DFT results

* TlGa25SbAs25 in R3: r2SCANh calculated energy band gap 1.32 eV
* NaBe2AlO4 in R-3m: HSE06 calculated energy band gap 7.52 eV